Crystal; Space group; System; Method; Remark; Result
Mn₃VRh₄; Im-3m; -; PBEsol; without LO-TO splitting; highest optical phonon frequency at Γ 280 cm-1
ordered PdTe₀.₅Se₀.₅S; P1; under biaxial strain of -1% in the (001) plane; PBEsol; doubtful: the gap is so narrow that the bands may be crossed or inverted; calculated Eg 0.14 eV
LaSc₅SiSe₃S₂; Cm; -; PET-OMat-S (machine-learned potential); -; bulk elastic modulus 78 GPa
C6H12Se2; P-1; at 1.5 GPa; r2SCAN+D3(BJ); -; electron effective mass m* 2.23 m₀
HfTiVN₄; Cmc2₁; -; LDA; -; DOS near EF (about ±0.4 eV) 0.320 states/eV per atom
Ru₉Pt; P-6m2; at p = 10 GPa; r2SCAN; -; ΔV/V0 -2.805 %
ZrTiV₃Ni; R3m; -; HSE06; -; mean atomic volume 14.8 Å³/atom
Al₅InP₂As₄; P3m1; -; HSE06; -; "calculated direct gap Eg,dir 2.045 eV; mh* (harmonic average over directions) 0.309 m₀"